DFT results

DFT-PBEsol gives Mo2In2C (P63/mmc) a theoretical band gap of 0.00 eV. DFT (LDA) gives Mn2CoMg (F-43m) (remark: not the ground state; doubtful) a theoretical band gap of 0.00 eV. DFT-PBEsol gives Tl2InBr4Cl (I4mm) a theoretical band gap of 2.71 eV. DFT-HSE06 gives InSnSb (I4mm) (on the lattice of InSnBi) a theoretical band gap of 0.00 eV. DFT-HSE06 gives Ga2SiO5 (Pnma) (at 6 GPa) a theoretical band gap of 5.70 eV. DFT-HSE06 predicts that SrCaIrPtSn4 (Amm2) (-1% biaxial strain in the (001) plane) has a theoretical band gap of 0.00 eV. PBEsol+DMFT predicts that Fe2Se3 (R-3) (on the lattice of Fe2S3) has a theoretical band gap of 0.00 eV. WC gives ordered VRhGa0.5Al0.5 (P-6m2) a theoretical band gap of 0.00 eV. r²SCAN+rVV10 gives C5FeO5 (C2/c) (+2.4% biaxial strain in the (100) plane, other dimensions held) a theoretical band gap of 3.87 eV. DFT-HSE06 gives ordered Ba0.5Sr0.5Se0.75Te0.25 (I4/mmm) (at 2 GPa) a theoretical band gap of 2.54 eV. DFT (LDA) predicts that Ba2LuBiO6 (R-3) has a theoretical band gap of 1.95 eV. HSE06@PBE gives GaN (P63/mmc) a theoretical band gap of 2.55 eV. When GaN (P63mc) is measured, the band gap is 3.45 eV (298 K, direct).